Formula	Case	Theory	Remark	Result
extra Mg atom in organosilicate glass (SiCOH) whose bridges are one-quarter CH2	in charge state 0, mean value across supercells	PBEsol on r2SCAN geometries	not checked against measurements; the glass is a bond-switching model; charge or spin leaves the guest in some cells; a lower path may be missing	ΔE‡ for 10 Å migration from the lowest-energy site 2.23 eV
one Ir atom on free-standing monolayer 1T-PtSe2 with one Se vacancy in the upper face	-	rev-vdW-DF2 on r2SCAN+rVV10 geometries	not checked against measurements; may not be converged; from below, a trap on the path costs more to leave; assumes that the spin changes freely	through-sheet diffusion barrier from above, starting at the landing site 2.87 eV; penetration barrier from below, relative to the landing site 0.42 eV